First-principles data

At the r²SCAN+rVV10 shifted to the HSE06 gap level, BiAuCl6 in P-1 shows an E_onset (direct absorption, α = 1/μm) of 2.90 eV, a computed blueshift of the absorption onset from the bandgap of 0.16 eV, an E_onset (direct absorption, α = 10/μm) of 3.26 eV, an α at 589 nm (direct transitions only) of 0.00 per μm and an ideal solar cell efficiency for a 0.5 μm thick absorber with direct absorption only of 6.1 %.
According to r²SCAN+rVV10 shifted to the HSE06 gap, CaMg2Br6 in C2/m has an E_onset (direct absorption, α = 1/μm) of 5.54 eV, a computed blueshift of the absorption onset from the bandgap of 0.12 eV, an E_onset (direct absorption, α = 10/μm) of 6.19 eV, an α at 589 nm (direct transitions only) of 0.00 per μm and an ideal solar cell efficiency for a 0.5 μm thick absorber with direct absorption only of 0.0 %.